Calculated properties

Task: estimate the LDA result for Sn4Pt4S8Te3Se5 (Cm) (remark: doubtful: it includes the strain energy of another functional's geometry).
Answer: formation energy -0.38 eV per atom